- strontium copper oxychloride (I4/mmm, tetragonal), +1% uniaxial strain along [110]: r²SCAN mean transverse strain -0.298 %